Simulation summary

## GeSi3O8 (P3), at 1.5 GPa
PBEsol results
effective mass of electrons: 0.61 mₑ

## Cs₂CuSbF₆ (P4/mmm)
PBE+U results
effective mass of electrons: 0.45 mₑ